Within r2SCAN meta-GGA, CdCu2SiSe2S2 (C2, No. 5) is found to have an elastic constant (C46) of -0.6 GPa.
WSe2 (P-6m2, No. 187) was studied in r²SCAN+rVV10 and r²SCAN, where its elastic constant (C11) equals 201 GPa, its elastic constant (C12) equals 44.0 GPa, its elastic constant (C13) equals 13.5 GPa, its elastic constant (C33) equals 40.7 GPa and its elastic constant (C44) equals 9.6 GPa.
C6H5O3PSn (Cc, No. 9) was studied in r²SCAN+rVV10 and r²SCAN, where its elastic constant (C11) equals 39.5 GPa, its elastic constant (C12) equals 12.3 GPa, its elastic constant (C13) equals 15.5 GPa, its elastic constant (C22) equals 10.2 GPa, its elastic constant (C23) equals 7.9 GPa and its elastic constant (C33) equals 26.2 GPa.
Within r2SCAN meta-GGA, Pb2BO3Br (P321, No. 150) is found to have an elastic constant (C11) of 71.5 GPa, an elastic constant (C12) of 41.9 GPa, an elastic constant (C13) of 15.5 GPa, an elastic constant (C33) of 37.3 GPa, an elastic constant (C44) of 13.2 GPa and an elastic constant (C14) of -0.1 GPa.
orthorhombic Ga2Se3 was studied in r²SCAN+rVV10 and r²SCAN, where its elastic constant (C44) equals 30.1 GPa, its elastic constant (C55) equals 29.5 GPa and its elastic constant (C66) equals 11.1 GPa.
Within r²SCAN+rVV10 and r²SCAN, HfZnBa2S5 (Cmc21, No. 36) is found to have an elastic constant (C44) of 21.5 GPa, an elastic constant (C55) of 38.2 GPa and an elastic constant (C66) of 35.2 GPa.
Within r²SCAN+rVV10 and r²SCAN, Sn2SeS3 (Cm, No. 8) is found to have an elastic constant (C46) of -15.1 GPa.
dehydrated natrolite (Al2Na2Si3O10) (C2, No. 5) was studied in r2SCAN meta-GGA, where its elastic constant (C44) equals 35.0 GPa, its elastic constant (C55) equals 41.6 GPa, its elastic constant (C66) equals 32.7 GPa, its elastic constant (C15) equals -3.1 GPa, its elastic constant (C25) equals 2.8 GPa and its elastic constant (C35) equals 1.7 GPa.
Within r²SCAN+rVV10 and r²SCAN, MgHg2Se2S (Cmc21) is found to have an elastic constant (C44) of 12.1 GPa, an elastic constant (C55) of 11.3 GPa and an elastic constant (C66) of 13.5 GPa.
Within r²SCAN+U and HSE06, V2MnAgO7 (C2, No. 5) is found to have an elastic constant (C11) of 140 GPa, an elastic constant (C12) of 59.3 GPa, an elastic constant (C13) of 78.8 GPa, an elastic constant (C22) of 94.0 GPa, an elastic constant (C23) of 84.9 GPa and an elastic constant (C33) of 168 GPa.
Within r2SCAN meta-GGA, HgCu2SiTe2S2 (C2, No. 5) is found to have an elastic constant (C44) of 36.5 GPa, an elastic constant (C55) of 23.8 GPa, an elastic constant (C66) of 36.7 GPa, an elastic constant (C15) of -12.2 GPa, an elastic constant (C25) of 2.7 GPa and an elastic constant (C35) of 7.7 GPa.
Al2Cs2Si3O10 (Fdd2, No. 43) was studied in r2SCAN meta-GGA, where its elastic constant (C11) equals 46.0 GPa, its elastic constant (C12) equals 23.6 GPa, its elastic constant (C13) equals 10.9 GPa, its elastic constant (C22) equals 51.2 GPa, its elastic constant (C23) equals 12.0 GPa and its elastic constant (C33) equals 95.8 GPa.
TiMg3BaN4 (Cm, No. 8) was studied in r2SCAN meta-GGA, where its elastic constant (C11) equals 181 GPa, its elastic constant (C12) equals 84.8 GPa, its elastic constant (C13) equals 59.9 GPa, its elastic constant (C22) equals 221 GPa, its elastic constant (C23) equals 79.2 GPa and its elastic constant (C33) equals 186 GPa.
Cr2Mg3O8 (C2221, No. 20) was studied in r²SCAN+U and HSE06, where its elastic constant (C44) equals 58.4 GPa, its elastic constant (C55) equals 78.8 GPa and its elastic constant (C66) equals 63.0 GPa.
Zr2Se3S (Pmn21, No. 31) was studied in r²SCAN+rVV10 and r²SCAN, where its elastic constant (C11) equals 121 GPa, its elastic constant (C12) equals 25.8 GPa, its elastic constant (C13) equals 8.8 GPa, its elastic constant (C22) equals 120 GPa, its elastic constant (C23) equals 8.9 GPa and its elastic constant (C33) equals 34.3 GPa.
Sr3BaSi2 (Pmc21, No. 26) was studied in r2SCAN meta-GGA, where its elastic constant (C11) equals 55.1 GPa, its elastic constant (C12) equals 22.3 GPa, its elastic constant (C13) equals 16.1 GPa, its elastic constant (C22) equals 53.1 GPa, its elastic constant (C23) equals 20.2 GPa and its elastic constant (C33) equals 45.2 GPa.
Hf3GeO8 (I-42m, No. 121) was studied in r2SCAN meta-GGA, where its elastic constant (C11) equals 403 GPa, its elastic constant (C12) equals 219 GPa, its elastic constant (C13) equals 124 GPa, its elastic constant (C33) equals 357 GPa, its elastic constant (C44) equals 16.3 GPa and its elastic constant (C66) equals 98.6 GPa.
Within r2SCAN meta-GGA, BiNb3(PO4)6 (R3) is found to have an elastic constant (C15) of 1.4 GPa.
hexagonal ZnTe (P63mc, No. 186) was studied in r²SCAN+rVV10 and r²SCAN, where its elastic constant (C11) equals 87.4 GPa, its elastic constant (C12) equals 38.8 GPa, its elastic constant (C13) equals 27.8 GPa, its elastic constant (C33) equals 106 GPa and its elastic constant (C44) equals 20.2 GPa.
In2AlAsSe3 (Cm) was studied in r²SCAN+rVV10 and r²SCAN, where its elastic constant (C11) equals 71.3 GPa, its elastic constant (C12) equals 10.6 GPa, its elastic constant (C13) equals 19.1 GPa, its elastic constant (C22) equals 85.9 GPa, its elastic constant (C23) equals 28.1 GPa and its elastic constant (C33) equals 74.0 GPa.
NdKSiS4 (P21, No. 4) was studied in r²SCAN+rVV10 and r²SCAN, where its elastic constant (C46) equals -0.7 GPa.
MgAu2S4O16 (Fdd2, No. 43) was studied in r2SCAN meta-GGA, where its elastic constant (C11) equals 142 GPa, its elastic constant (C12) equals 22.1 GPa, its elastic constant (C13) equals 40.5 GPa, its elastic constant (C22) equals 47.4 GPa, its elastic constant (C23) equals 25.3 GPa and its elastic constant (C33) equals 80.6 GPa.
Within r²SCAN+U and HSE06, V3SnO9 (Cc, No. 9) is found to have an elastic constant (C44) of 15.8 GPa, an elastic constant (C55) of 36.6 GPa, an elastic constant (C66) of 35.4 GPa, an elastic constant (C15) of -8.0 GPa, an elastic constant (C25) of 5.7 GPa and an elastic constant (C35) of 9.5 GPa.
Within r2SCAN meta-GGA, Ca3ZnGe5O14 (P321) is found to have an elastic constant (C11) of 136 GPa, an elastic constant (C12) of 79.2 GPa, an elastic constant (C13) of 75.9 GPa, an elastic constant (C33) of 220 GPa, an elastic constant (C44) of 38.7 GPa and an elastic constant (C14) of 7.0 GPa.
Sr3O6As (Cmc21, No. 36) was studied in r²SCAN and HSE06, where its elastic constant (C44) equals 36.5 GPa, its elastic constant (C55) equals 37.3 GPa and its elastic constant (C66) equals 17.3 GPa.
Within r2SCAN meta-GGA, Ga2SrO4 (P21, No. 4) is found to have an elastic constant (C46) of 0.7 GPa.
gamma-Li3PS4 was studied in r2SCAN meta-GGA, where its elastic constant (C11) equals 47.4 GPa, its elastic constant (C12) equals 27.5 GPa, its elastic constant (C13) equals 22.9 GPa, its elastic constant (C22) equals 52.3 GPa, its elastic constant (C23) equals 21.6 GPa and its elastic constant (C33) equals 59.8 GPa.
Hf2TiNi4Sb4 (I-42m) was studied in r2SCAN meta-GGA, where its elastic constant (C11) equals 222 GPa, its elastic constant (C12) equals 74.5 GPa, its elastic constant (C13) equals 72.0 GPa, its elastic constant (C33) equals 224 GPa, its elastic constant (C44) equals 66.8 GPa and its elastic constant (C66) equals 72.7 GPa.
Within r²SCAN+U and HSE06, VAlCa2O5 (Cm, No. 8) is found to have an elastic constant (C11) of 258 GPa, an elastic constant (C12) of 84.5 GPa, an elastic constant (C13) of 107 GPa, an elastic constant (C22) of 235 GPa, an elastic constant (C23) of 89.6 GPa and an elastic constant (C33) of 252 GPa.
Within r2SCAN meta-GGA, Sn4Ca3SrO12 (Pm, No. 6) is found to have an elastic constant (C46) of 0.6 GPa.
Al5As3S3 (Pmm2, No. 25) was studied in r2SCAN meta-GGA, where its elastic constant (C11) equals 124 GPa, its elastic constant (C12) equals 12.6 GPa, its elastic constant (C13) equals 35.1 GPa, its elastic constant (C22) equals 111 GPa, its elastic constant (C23) equals 32.9 GPa and its elastic constant (C33) equals 75.8 GPa.
Ga2AuCuTe4 (I-4, No. 82) was studied in r²SCAN+rVV10 and r²SCAN, where its elastic constant (C16) equals 0.2 GPa.